Calculated properties

Formula; System; Functional; Remark; ΔBE(Si 2p) vs. the interior mean of defect-free Si [eV]
SiO₂ film on the Si(001) substrate in model 3; "Si atom (bonded to 1 H at 1.48 Å and 3 Si at 2.32 to 2.33 Å; bonded to the added H; 2.1 Å into the Si from the interface) at a Si vacancy with added 2 H (charge -1; spin moment 1 μB; 3.4 Å into the Si from the interface) in a stack"; HSE06 ΔSCF; "atoms' shifts narrowly missed their lab check; one small model of the interface; the mean of any spin-split line; the frozen core made Si's shifts 12% too large in test molecules"; -0.55